DFT results

We ran SCAN on IrRuSe4 (space group P21/c) (remark: doubtful: it includes the strain energy of another functional's geometry) and found that its energy of mixing from RuSe2 and IrSe2 in the Pa-3 structure is 3.559 meV/atom.

We ran GGA-PBE on a Vac_O^{0} center in fluorite ceric oxide (24 atoms/cell) and found that its net spin moment of the cell is 2 μB and its largest spin moment on one atom is 0.290 μB.

We ran r²SCAN on ScInN2 (space group P3m1) and found that its formation energy is -1.00 eV/atom.

We ran HSE on a sheet of AlBN2 and found that its calculated band gap is 4.49 eV.

When SnO2 (tin(IV) oxide) (space group P3121) is calculated with HSE06@PBE, the calculated band gap is 3.29 eV. As measured, SnO2 (rutile, P42/mnm) has a band gap of 3.7 eV (0 K).

When a neutral O vacancy (3-fold site) in InAlO3 (space group P63/mmc) (30-atom cell, from the pure elements) is calculated with r²SCAN (remark: doubtful: it includes the strain energy of another functional's geometry), the formation energy is 6.86 eV.

When Ni2Co3 (space group C2/m) is calculated with GGA-PBEsol, the density of states within about 0.2 eV of the Fermi level is 0.951 states/eV per atom, the spin polarisation near the Fermi level is -67.75 % and the largest spin moment on one atom is 1.738 μB.

When a (001) slab of rock-salt indium mononitride (film thickness 7.0 Å) is calculated with DFT-LDA (remark: doubtful: it includes the strain energy of another functional's geometry), the surface energy is 1.08 J/m2.

We ran HSE06@PBE on a (001) slab of rock-salt rubidium chloride (space group Fm-3m) (film thickness 16.7 Å) and found that its calculated smallest direct gap is 6.030 eV. In the lab, bulk RbCl (rocksalt, Fm-3m) shows a band gap of 8.2 eV (80 K, direct, Γ15(3/2)-Γ1 interband threshold, optical absorption).

When MgGaN (space group P4/nmm) is calculated with GGA-PBEsol, the density of states within about 0.2 eV of the Fermi level is 0.085 states/eV per atom.

We ran GGA-PBE on the (10-10) surface of V2C (space group P-3m1) (9.9 Å film) (remark: doubtful: it includes the strain energy of another functional's geometry) and found that its surface energy is 3.42 J/m2.

When a Vac_As^{0} center in ordered GaAs0.25Sb0.75 (space group Amm2) (32-site supercell, all Δμ = 0 relative to the elemental phases) is calculated with GGA-PBEsol (remark: doubtful: it includes the strain energy of another functional's geometry), the formation energy is 2.79 eV.

When a (10-10) slab of AgCoSb2 (space group P-3m1) (film thickness 7.0 Å) is calculated with DFT-LDA, the calculated band gap is 0.00 eV.

We ran PBE+rVV10L on a 2D form of CdI2-type stannic selenide (4-layer stack) and found that its electron affinity is 5.33 eV. When SnSe2 (P-3m1) is measured, the electron affinity is 5.18 eV (n-type).

We ran r²SCAN on C15 Co2Ta (space group Fd-3m) and found that its density of states within about 0.4 eV of the Fermi level is 1.003 states/eV per atom, its spin polarisation near the Fermi level is 2.85 % and its largest spin moment on one atom is 1.438 μB.

When HfSi2N4 (space group R3m) is calculated with B3LYP, the calculated band gap is 4.15 eV.

When the (10-11) surface of Mg3Cd (space group P63/mmc) (11.0 Å film) is calculated with DFT-LDA, the calculated band gap is 0.00 eV.

We ran WC on a Vac_O^{0} center (next to 1 Ge) in MgGeFe4O8 (space group F-43m) (28-site supercell, all Δμ = 0 relative to the elemental phases) (remark: doubtful: it includes the strain energy of another functional's geometry) and found that its formation energy is 3.18 eV.

We ran GGA-PBEsol on a film, in (001) orientation, of Zr2N2O (~8 Å thick, indexed on the ordered crystal's axes) and found that its electron affinity is 3.74 eV.

When a (100) slab of ordered Cd0.5Zn0.5O (space group Pmn21) (film thickness 6.8 Å) is calculated with PBEsol+D3(BJ), the surface energy is 1.39 J/m2.

We ran HSE on Ti4Pt4Ge3Si (space group Amm2) and found that its calculated widest gap near the Fermi level is 1.672 eV and its calculated gap between filled and empty levels is 1.672 eV.

When a (100) slab of Al5Co2 (space group C2/m) (film thickness 11.1 Å) is calculated with DFT-LDA, the surface energy is 1.73 J/m2.

When the (001) surface of PtNi3 (space group C2/c) (7.3 Å film) is calculated with RPBE, the density of states within about 0.2 eV of the Fermi level is 1.698 states/eV per atom, the spin polarisation near the Fermi level is -76.63 % and the largest spin moment on one atom is 0.790 μB.

When ordered Hg0.25Zn0.75Te (space group Cm) is calculated with GLLB-SC, the calculated band gap is 1.08 eV.